Crystal & Space group & Method & Polycrystalline longitudinal sound velocity [km s⁻¹] & vt (polycrystal) [km s⁻¹] & θD from elastic constants [K] & lab value \\
\hline
cubic ordered ZnTe₀.₇₅Se₀.₂₅ & P4̄3m & PBE+D3(BJ) & 3.879 & 2.068 & 229.1 & - \\
In2Al2AsPSb2 & Pm & DFT-PBE & 4.335 & 2.416 & 261.1 & - \\
tetragonal FeCu & P4/mmm & PW91 & 5.132 & 2.533 & 370.1 & - \\
zinc blende GaSb & - & PET-OMat-S (machine-learned potential) & 4.034 & 2.393 & 253.9 & longitudinal speed of sound = 4.3 km/s, transverse speed of sound = 2.52 km/s, Debye temperature = 265 K (bulk value) \\
monoclinic Sc₄O₃Se₂S & C2 & DFT-PBE & 6.049 & 2.889 & 376.4 & - \\
InAl2GaSb4 & Pmm2 & MACE-MPA-0 (machine-learned potential) & 4.053 & 2.186 & 230.6 & - \\
monoclinic GaAl₅Sb₅As & Pm & SevenNet-l3i5 (machine-learned potential) & 4.120 & 2.061 & 223.6 & - \\
In4Ga4As3P5 & Amm2 & PET-OMAD-S+D3(BJ) (machine-learned potential) & 4.770 & 2.573 & 300.9 & - \\